Task: estimate the LDA result for the (001) surface plane of gamma-SnF2 (No. 92) (12.4 Å thick) (remark: doubtful: it includes the strain energy of another functional's geometry).
Answer: surface energy 0.29 J m⁻²

When bulk LaNiBN (P4/nmm) is measured, the band gap is 0 eV (a metal, no gap).
Q: What does PBEsol give for the (001) surface plane of LaNiBN (No. 129) (14.9 Å thick)?
A: The computed band gap is 0.00 eV.